First-principles data

DFT-r2SCAN gives BiGaO4 (space group Cmmm) a modulus of the gallium nuclear quadrupole coupling e²Qq/h of 15.3 MHz and a highest-frequency Ga NQR line of 7.96 MHz.

r2SCAN shifted to the HSE06 gap + spin-orbit coupling gives Cs₃Pb₂Cl₄F₃ (space group Imm2) a direct optical absorption onset E_onset at 1 μm⁻¹ of 3.15 eV, a computed absorption onset relative to the band gap of 0.06 eV, a direct optical absorption onset E_onset at 10 μm⁻¹ of 3.88 eV, a direct-transition absorption coefficient α(589 nm) of 0.00 per μm and an ideal solar conversion efficiency of a 0.5 micron thick PV cell without phonon-assisted absorption of 3.0 %.